Relaxed structures from a DFT study of W on Si's site at the perfect screw dislocation in Si (Fd-3m)

They can include metastable forms and reference structures, such as a clean host or a free molecule. Learned potentials proposed many of the starting structures, and made any amorphous part.

The defect in the dipole's cell (Si575W, charge +2), relaxed in r2SCAN:
576
Lattice="20.3435 -18.8596 1.9249 19.8426 18.8596 -1.9245 0 0 15.3992" pbc="T T T"
Si 28.904 9.806 -0.925
Si 13.283 8.963 -0.707
Si 26.668 9.067 -0.711
Si 13.276 6.607 -0.633
Si 15.503 9.767 -0.566
Si 24.414 13.011 -0.571
Si 17.766 5.874 -0.468
Si 24.45 5.925 -0.514
Si 19.976 9.04 -0.499
Si 22.198 9.843 -0.531
Si 15.503 12.126 -0.545
Si 22.191 12.205 -0.488
Si 17.72 12.933 -0.463
Si 19.984 6.68 -0.449
Si 17.792 3.518 -0.321
Si 17.698 15.292 -0.339
Si 19.908 16.106 -0.308
Si 19.84 18.46 -0.063
Si 15.733 0.361 -0.028
Si 39.043 0.389 -0.011
Si 13.568 -0.452 0.05
Si 5.59 0.443 0.08
Si 31.808 3.403 0.218
Si 34.299 3.533 0.331
Si 24.666 -3.494 0.385
Si 13.502 -2.811 0.367
Si 28.882 0.543 0.356
Si 5.479 2.788 0.359
Si 26.892 -2.683 0.526
Si 7.712 3.512 0.609
Si 11.307 -6.02 0.736
Si 11.316 -3.701 0.654
Si 7.708 5.887 0.701
Si 29.15 -6.658 0.822
Si 9.924 6.655 1.044
Si 30.016 6.738 0.964
Si 9.927 9.02 0.957
Si 30.011 9.078 0.98
Si 9.057 -6.691 1.059
Si 31.363 -5.876 1.146
Si 31.361 -3.488 1.236
Si 27.767 6.03 1.23
Si 12.161 9.771 1.169
Si 12.201 2.676 1.348
Si 14.41 5.84 1.335
Si 25.551 9.852 1.255
Si 25.546 12.218 1.308
Si 14.369 12.953 1.341
Si 6.764 -2.663 1.382
Si 33.568 -2.699 1.432
Si 27.658 3.709 1.381
Si 16.633 6.639 1.433
Si 23.328 6.706 1.419
Si 16.629 8.996 1.372
Si 23.323 9.066 1.378
Si 18.848 9.804 1.423
Si 4.545 -3.483 1.498
Si 14.422 3.482 1.49
Si 21.109 5.904 1.483
Si 18.84 12.162 1.457
Si 21.058 12.968 1.456
Si 10.283 -0.549 1.608
Si 18.92 2.735 1.634
Si 25.507 2.791 1.575
Si 21.133 3.545 1.617
Si 21.03 15.325 1.59
Si 33.449 -0.307 1.695
Si 25.534 0.429 1.835
Si 23.361 -0.38 1.911
Si 2.187 0.418 1.896
Si 12.402 0.354 1.886
Si 18.992 0.383 1.901
Si 35.697 0.405 1.865
Si 16.784 -0.429 1.953
Si 6.674 -0.337 2.026
Si 19.129 -16.118 2.178
Si 21.346 -15.307 2.2
Si 21.291 -3.535 2.205
Si 16.835 -2.783 2.19
Si 23.503 -2.722 2.248
Si 35.536 2.753 2.185
Si 21.343 -12.95 2.34
Si 19.098 -6.691 2.346
Si 14.621 -3.583 2.297
Si 4.35 3.574 2.284
Si 16.902 -12.199 2.399
Si 23.562 -12.148 2.411
Si 16.885 -9.844 2.445
Si 23.567 -9.788 2.443
Si 19.104 -9.048 2.393
Si 14.634 -5.938 2.435
Si 21.316 -5.89 2.351
Si 14.688 -12.985 2.509
Si 25.796 -6.624 2.506
Si 10.153 -2.77 2.521
Si 31.067 3.696 2.55
Si 25.786 -8.98 2.575
Si 28.049 -3.489 2.564
Si 12.414 -9.076 2.655
Si 12.418 -6.731 2.651
Si 28.031 -5.857 2.69
Si 8.809 2.869 2.655
Si 8.707 0.564 2.933
Si 28.813 0.59 2.864
Si 31.118 6.001 2.856
Si 11.058 5.849 3.035
Si 28.887 9.86 2.957
Si 32.507 -6.733 3.069
Si 7.937 -5.867 3.051
Si 13.279 8.995 3.139
Si 7.945 -3.497 3.161
Si 30.253 -2.755 3.187
Si 28.898 2.907 3.157
Si 11.058 3.483 3.182
Si 13.283 6.632 3.218
Si 26.653 6.741 3.2
Si 26.657 9.096 3.174
Si 19.974 9.034 3.348
Si 15.502 9.788 3.269
Si 22.195 9.838 3.316
Si 15.494 12.151 3.276
Si 24.411 13.001 3.269
Si 34.692 -3.532 3.363
Si 17.761 5.865 3.379
Si 24.435 5.941 3.351
Si 19.979 6.674 3.398
Si 22.189 12.198 3.358
Si 17.715 12.946 3.381
Si 36.915 -2.763 3.511
Si 3.395 -2.717 3.475
Si 15.565 2.698 3.471
Si 17.783 3.507 3.524
Si 24.424 3.584 3.495
Si 17.69 15.306 3.501
Si 19.903 16.111 3.541
Si 22.226 2.77 3.577
Si 36.865 -0.406 3.744
Si 26.777 -0.325 3.73
Si 3.238 -0.375 3.812
Si 15.606 0.355 3.831
Si 22.298 0.417 3.823
Si 32.481 0.424 3.778
Si 39.072 0.395 3.811
Si 19.829 18.464 3.807
Si 13.38 -0.456 3.934
Si 20.108 -0.4 3.852
Si 5.403 0.436 3.895
Si 22.48 -16.091 4.098
Si 17.953 -15.332 4.105
Si 17.958 -3.563 4.128
Si 20.169 -2.753 4.103
Si 30.399 -0.543 4.126
Si 24.648 -3.481 4.234
Si 13.49 -2.8 4.217
Si 5.465 2.795 4.209
Si 34.494 3.509 4.227
Si 18.012 -12.979 4.296
Si 24.684 -12.931 4.337
Si 20.231 -12.179 4.278
Si 20.224 -9.818 4.318
Si 15.761 -6.712 4.348
Si 22.445 -6.654 4.299
Si 17.98 -5.918 4.266
Si 26.866 -2.659 4.347
Si 32.26 2.745 4.303
Si 15.764 -9.066 4.385
Si 22.446 -9.015 4.356
Si 24.667 -5.846 4.39
Si 13.535 -12.2 4.475
Si 26.907 -12.149 4.505
Si 13.544 -9.856 4.537
Si 26.911 -9.794 4.514
Si 11.256 -3.518 4.471
Si 7.651 3.684 4.494
Si 11.266 -5.891 4.577
Si 7.666 6.002 4.566
Si 29.15 -6.687 4.674
Si 29.14 -9.045 4.755
Si 29.996 6.736 4.821
Si 9.929 9.019 4.807
Si 30.009 9.079 4.841
Si 9.045 -6.644 4.934
Si 9.919 6.662 4.889
Si 31.401 -6.018 4.986
Si 31.416 -3.698 5.042
Si 12.16 9.763 5.044
Si 27.79 5.921 5.083
Si 25.529 9.884 5.116
Si 6.773 -2.696 5.205
Si 12.212 2.649 5.226
Si 27.785 3.549 5.17
Si 14.41 5.831 5.183
Si 16.629 8.998 5.209
Si 23.312 9.074 5.236
Si 25.529 12.237 5.169
Si 14.385 12.904 5.203
Si 4.551 -3.5 5.336
Si 33.593 -2.786 5.311
Si 14.433 3.468 5.346
Si 21.098 5.91 5.338
Si 16.634 6.637 5.279
Si 23.315 6.715 5.279
Si 18.851 9.805 5.271
Si 18.843 12.166 5.299
Si 21.064 12.971 5.303
Si 25.567 2.796 5.407
Si 21.038 15.332 5.434
Si 8.686 0.532 5.454
Si 18.903 2.738 5.489
Si 21.109 3.553 5.479
Si 33.658 -0.42 5.6
Si 6.566 -0.372 5.732
Si 18.973 0.384 5.73
Si 25.67 0.446 5.659
Si 35.827 0.372 5.732
Si 16.782 -0.431 5.758
Si 23.454 -0.37 5.757
Si 2.191 0.415 5.794
Si 12.298 0.325 5.882
Si 19.119 -16.113 5.993
Si 21.344 -15.313 6.033
Si 16.828 -2.782 6.032
Si 14.616 -3.586 6.144
Si 21.294 -3.527 6.06
Si 23.507 -2.714 6.106
Si 35.66 2.709 6.078
Si 4.343 3.569 6.136
Si 21.353 -12.957 6.189
Si 16.881 -12.204 6.242
Si 19.102 -9.048 6.245
Si 19.098 -6.69 6.199
Si 21.316 -5.885 6.204
Si 14.658 -12.997 6.35
Si 23.572 -12.158 6.262
Si 16.88 -9.846 6.294
Si 23.566 -9.799 6.292
Si 25.788 -6.655 6.349
Si 14.634 -5.94 6.278
Si 25.792 -9.017 6.419
Si 28.012 -3.507 6.38
Si 8.814 2.754 6.363
Si 31.116 3.496 6.409
Si 12.408 -9.067 6.483
Si 12.409 -6.714 6.457
Si 28.012 -5.873 6.529
Si 10.163 -2.879 6.518
Si 30.371 -0.582 6.629
Si 31.138 5.86 6.634
Si 10.263 -0.573 6.789
Si 28.89 9.837 6.819
Si 7.917 -5.852 6.927
Si 30.259 -2.892 6.885
Si 11.039 5.841 6.878
Si 32.509 -6.746 6.962
Si 7.913 -3.489 7.05
Si 11.023 3.475 7.005
Si 26.652 6.742 7.008
Si 13.284 8.959 6.989
Si 26.655 9.09 7
Si 28.913 2.784 7.082
Si 13.276 6.604 7.066
Si 15.507 9.757 7.121
Si 15.512 12.11 7.13
Si 24.412 13.013 7.137
Si 34.719 -3.604 7.22
Si 17.767 5.879 7.235
Si 24.44 5.935 7.195
Si 19.975 9.042 7.203
Si 22.198 9.845 7.176
Si 22.189 12.207 7.215
Si 17.723 12.93 7.233
Si 3.413 -2.719 7.319
Si 15.582 2.707 7.335
Si 24.45 3.578 7.328
Si 19.987 6.682 7.259
Si 36.923 -2.785 7.374
Si 22.24 2.771 7.415
Si 17.792 3.522 7.388
Si 17.704 15.288 7.355
Si 19.912 16.104 7.389
Si 32.411 0.321 7.492
Si 36.879 -0.435 7.642
Si 22.285 0.415 7.637
Si 19.841 18.457 7.643
Si 3.364 -0.375 7.675
Si 20.082 -0.401 7.686
Si 26.657 -0.373 7.685
Si 15.737 0.364 7.675
Si 39.063 0.385 7.685
Si 13.57 -0.449 7.753
Si 5.591 0.436 7.781
Si 22.469 -16.09 7.95
Si 28.772 0.548 7.92
Si 18.026 -15.336 7.969
Si 17.947 -3.562 7.977
Si 20.158 -2.753 7.951
Si 18.011 -12.981 8.137
Si 20.228 -12.18 8.121
Si 22.44 -6.663 8.148
Si 17.969 -5.92 8.116
Si 24.644 -3.506 8.082
Si 13.504 -2.808 8.071
Si 5.473 2.782 8.058
Si 34.522 3.465 8.068
Si 24.685 -12.934 8.198
Si 20.224 -9.822 8.166
Si 15.754 -9.079 8.236
Si 22.444 -9.022 8.203
Si 15.749 -6.72 8.199
Si 24.661 -5.865 8.236
Si 26.862 -2.701 8.209
Si 32.31 2.636 8.175
Si 13.526 -12.223 8.321
Si 7.706 3.507 8.308
Si 26.9 -12.135 8.404
Si 13.525 -9.859 8.38
Si 26.905 -9.785 8.391
Si 11.307 -6.013 8.446
Si 11.317 -3.695 8.36
Si 7.704 5.881 8.402
Si 29.143 -6.686 8.515
Si 29.141 -9.047 8.606
Si 9.92 6.646 8.745
Si 30.039 6.642 8.651
Si 9.923 9.008 8.658
Si 30.034 9.008 8.68
Si 9.053 -6.668 8.787
Si 31.365 -5.939 8.841
Si 31.368 -3.577 8.898
Si 27.775 6.006 8.911
Si 12.159 9.748 8.874
Si 12.198 2.677 9.049
Si 27.767 3.687 8.974
Si 14.408 5.842 9.038
Si 25.554 9.853 8.973
Si 25.546 12.218 9.019
Si 14.392 12.868 9.042
Si 33.6 -2.854 9.144
Si 6.764 -2.67 9.094
Si 16.63 6.642 9.135
Si 23.339 6.706 9.136
Si 16.625 9.001 9.073
Si 23.326 9.067 9.089
Si 18.846 9.804 9.125
Si 4.542 -3.482 9.202
Si 25.583 2.795 9.247
Si 14.419 3.483 9.193
Si 21.116 5.905 9.194
Si 18.838 12.161 9.158
Si 21.055 12.968 9.159
Si 10.281 -0.547 9.312
Si 18.927 2.738 9.346
Si 21.144 3.546 9.336
Si 21.026 15.324 9.293
Si 33.518 -0.523 9.386
Si 25.505 0.432 9.533
Si 23.341 -0.381 9.613
Si 35.712 0.347 9.566
Si 2.188 0.415 9.601
Si 12.402 0.354 9.588
Si 18.994 0.385 9.611
Si 16.785 -0.43 9.659
Si 6.673 -0.342 9.733
Si 19.148 -16.122 9.867
Si 21.358 -15.309 9.895
Si 21.285 -3.539 9.906
Si 16.834 -2.785 9.893
Si 23.494 -2.724 9.948
Si 35.652 2.692 9.943
Si 21.341 -12.953 10.041
Si 19.092 -6.7 10.046
Si 14.621 -3.589 10
Si 4.346 3.57 9.986
Si 16.88 -12.224 10.089
Si 23.559 -12.153 10.112
Si 16.876 -9.863 10.142
Si 23.562 -9.795 10.143
Si 19.097 -9.059 10.093
Si 14.633 -5.946 10.138
Si 21.31 -5.896 10.052
Si 14.659 -13.031 10.189
Si 25.785 -6.64 10.203
Si 28.023 -3.524 10.239
Si 10.151 -2.769 10.227
Si 25.78 -8.993 10.274
Si 31.214 3.403 10.278
Si 12.419 -9.096 10.358
Si 12.418 -6.746 10.354
Si 28.019 -5.886 10.381
Si 28.791 0.557 10.405
Si 8.804 2.869 10.355
Si 31.184 5.772 10.496
Si 8.705 0.564 10.636
Si 11.055 5.847 10.737
Si 28.933 9.763 10.686
Si 32.509 -6.763 10.775
Si 7.943 -5.878 10.782
Si 30.242 -2.851 10.821
Si 28.957 2.845 10.785
Si 13.276 8.992 10.85
Si 7.947 -3.503 10.879
Si 11.053 3.481 10.883
Si 13.28 6.63 10.924
Si 26.701 6.711 10.906
Si 26.68 9.068 10.876
Si 15.503 9.775 10.984
Si 22.193 9.838 11.021
Si 15.498 12.132 11.003
Si 24.408 13 10.975
Si 34.74 -3.651 11.054
Si 17.758 5.868 11.082
Si 24.472 5.928 11.059
Si 19.979 6.675 11.102
Si 19.972 9.034 11.051
Si 22.186 12.198 11.061
Si 17.715 12.936 11.089
Si 36.927 -2.792 11.217
Si 3.392 -2.717 11.18
Si 15.563 2.696 11.172
Si 17.78 3.509 11.228
Si 24.503 3.572 11.191
Si 17.693 15.294 11.214
Si 19.901 16.108 11.248
Si 22.279 2.768 11.281
Si 26.788 -0.344 11.388
Si 32.539 0.23 11.401
Si 3.236 -0.376 11.518
Si 36.859 -0.435 11.463
Si 15.605 0.353 11.534
Si 22.312 0.415 11.538
Si 39.066 0.381 11.522
Si 19.824 18.46 11.518
Si 30.378 -0.62 11.601
Si 13.378 -0.46 11.635
Si 20.117 -0.4 11.561
Si 5.401 0.436 11.599
Si 22.477 -16.094 11.803
Si 18.021 -15.353 11.826
Si 17.958 -3.569 11.831
Si 20.17 -2.755 11.806
Si 24.648 -3.487 11.928
Si 13.488 -2.806 11.918
Si 5.463 2.796 11.912
Si 34.497 3.433 11.926
Si 17.998 -12.995 11.995
Si 24.681 -12.934 12.038
Si 20.219 -12.185 11.977
Si 20.22 -9.824 12.019
Si 15.757 -6.731 12.048
Si 22.443 -6.658 11.999
Si 17.975 -5.928 11.967
Si 26.869 -2.668 12.03
Si 15.758 -9.092 12.086
Si 22.443 -9.02 12.055
Si 24.665 -5.851 12.088
Si 32.33 2.483 12.103
Si 13.545 -12.262 12.172
Si 26.904 -12.154 12.207
Si 13.542 -9.904 12.234
Si 26.906 -9.8 12.215
Si 11.255 -3.53 12.171
Si 7.649 3.685 12.196
Si 11.268 -5.906 12.277
Si 7.665 6.003 12.268
Si 29.141 -6.698 12.371
Si 29.135 -9.054 12.456
Si 9.927 9.022 12.511
Si 9.068 -6.709 12.646
Si 30.138 6.469 12.595
Si 9.918 6.665 12.591
Si 30.071 8.896 12.559
Si 31.392 -6.041 12.687
Si 31.413 -3.724 12.718
Si 27.855 5.876 12.788
Si 12.156 9.773 12.752
Si 25.54 9.868 12.81
Si 6.77 -2.693 12.908
Si 12.209 2.647 12.925
Si 27.909 3.511 12.857
Si 14.407 5.829 12.885
Si 16.626 8.997 12.923
Si 23.319 9.066 12.932
Si 25.535 12.224 12.864
Si 14.381 12.903 12.93
Si 4.549 -3.501 13.04
Si 33.631 -2.935 12.98
Si 14.428 3.466 13.045
Si 21.106 5.906 13.034
Si 16.63 6.636 12.984
Si 23.326 6.706 12.972
Si 18.848 9.803 12.973
Si 18.842 12.163 13.006
Si 21.061 12.972 13.006
Si 25.655 2.774 13.117
Si 21.038 15.331 13.138
Si 8.686 0.533 13.155
Si 18.912 2.735 13.182
Si 21.125 3.549 13.167
Si 33.659 -0.618 13.251
Si 6.566 -0.369 13.435
Si 35.777 0.347 13.442
Si 18.974 0.381 13.432
Si 25.738 0.431 13.36
Si 16.783 -0.436 13.458
Si 23.497 -0.372 13.461
Si 2.187 0.416 13.499
Si 12.296 0.323 13.58
Si 19.134 -16.128 13.73
Si 16.825 -2.788 13.731
Si 21.352 -15.318 13.751
Si 14.614 -3.598 13.843
Si 21.302 -3.528 13.761
Si 23.522 -2.716 13.807
Si 35.594 2.698 13.825
Si 4.346 3.575 13.841
Si 21.347 -12.959 13.89
Si 16.862 -12.234 13.947
Si 19.095 -9.059 13.945
Si 19.096 -6.697 13.9
Si 21.317 -5.888 13.904
Si 23.568 -12.156 13.961
Si 16.873 -9.869 13.997
Si 23.567 -9.796 13.992
Si 25.793 -6.645 14.049
Si 14.631 -5.955 13.976
Si 14.64 -13.056 14.066
Si 25.795 -9.011 14.119
Si 28.017 -3.488 14.074
Si 30.21 -0.606 14.094
W 30.797 1.767 14.061
Si 8.815 2.755 14.063
Si 12.413 -9.102 14.178
Si 12.406 -6.741 14.153
Si 28.021 -5.861 14.228
Si 10.162 -2.882 14.213
Si 10.261 -0.576 14.485
Si 7.922 -5.865 14.611
Si 30.284 -2.879 14.57
Si 31.253 5.68 14.583
Si 11.039 5.843 14.579
Si 32.501 -6.731 14.676
Si 7.915 -3.498 14.741
Si 11.024 3.476 14.704
Si 26.67 6.714 14.696
Si 34.711 -3.602 14.958
Si 3.411 -2.717 15.02
Si 32.468 0.376 15.022
Si 15.581 2.703 15.028
Si 28.819 2.815 14.967
Si 24.468 3.568 15.008
Si 36.916 -2.786 15.081
Si 22.251 2.765 15.101
Si 36.853 -0.433 15.347
Si 22.306 0.41 15.332
Si 3.366 -0.373 15.375
Si 20.095 -0.402 15.382
Si 26.747 -0.349 15.401
Si 20.163 -2.753 15.649
Si 22.475 -16.089 15.663
Si 17.983 -15.357 15.691
Si 17.95 -3.561 15.675
Si 18 -12.996 15.843
Si 20.22 -12.187 15.821
Si 22.446 -6.659 15.848
Si 17.97 -5.919 15.815
Si 24.687 -12.927 15.897
Si 20.222 -9.826 15.866
Si 15.757 -9.079 15.937
Si 22.444 -9.02 15.902
Si 15.751 -6.721 15.898
Si 24.67 -5.856 15.937
Si 13.537 -12.216 16.047
Si 26.903 -12.126 16.104
Si 13.529 -9.856 16.083
Si 26.911 -9.773 16.091
Si 29.147 -9.026 16.307
